Simulation summary

[HSE06] N-Si2 dangling bond near the polar GaN/Si3N4 interfaces, 2.4 Å into the amorphous Si3N4 from interface 2, the N face, (000-1), of GaN against Si3N4, total charge +1, reaction: N-H + H on an anion → bare N + H2 (remark: one path at one site in one model; HSE06 and r2SCAN have different tops; not checked against measurements): transition state (TS) energy with the zero set at the non-interacting neutral dangling bond, gas-phase H2 and GaN valence-band-edge hole = -0.42 eV